First-principles data

a single Ir adatom on Ru(0001) (unreacted with the surface) was studied in RPBE (remark: the same calculation in r2SCAN+rVV10 missed its lab check), where its adsorption energy relative to the isolated gas-phase atom (positive = exothermic) equals 5.43 eV.

Within r²SCAN, N occupying the oxygen site in amorphous 2:1:1 In-Ga-Zn oxide (charge 0, with N bonded to Zn at 1.95 Å, In at 2.09 Å, In at 2.16 Å, In at 2.35 Å) (remark: a learned potential made the glass) is found to have a Bader charge on that N atom of -1.23 e.